First-principles data

Mn3Mg2O7 in P-1 | r2SCAN+U | net spin moment: 0.00 μ_B/atom
Ag6NpCl12 in R-3 | r2SCAN+U | net spin moment: 0.16 μ_B/atom
Sn3Pd12Co in P4/mmm | r²SCAN | net spin moment: 0.21 μ_B/atom
PuCd2K3O6 in C2/m | r²SCAN | net spin moment: 0.00 μ_B/atom
TiCu3Br2F6 in C2/m | r2SCAN+U | net spin moment: 0.08 μ_B/atom
Pd6CoV2 in Fmmm | r²SCAN | net spin moment: 0.16 μ_B/atom
C10H18MnN2O8 in P21/c | r2SCAN+rVV10 | net spin moment: 0.00 μ_B/atom
Mo2Fe3B2 in Cmmm | r²SCAN | net spin moment: 1.14 μ_B/atom
C10H28Co2N2O18 in P-1 | r2SCAN+U+rVV10 | net spin moment: 0.00 μ_B/atom
Ti2FeKO6 in C2/c | r2SCAN+U | net spin moment: 0.00 μ_B/atom
Bi2CeO4Cl in P4/mmm | r2SCAN+U | net spin moment: 0.00 μ_B/atom
PaFe2CoO6 in Pc | r2SCAN+U | net spin moment: 0.20 μ_B/atom
Na2PuO4 in Pbam | r2SCAN+U | net spin moment: 0.29 μ_B/atom
PuNp2S6 in Immm | r²SCAN | net spin moment: 1.11 μ_B/atom
RhNiSe6 in P-1 | r²SCAN | net spin moment: 0.00 μ_B/atom
Pt3Fe2V in P4/mmm | r²SCAN | net spin moment: 0.00 μ_B/atom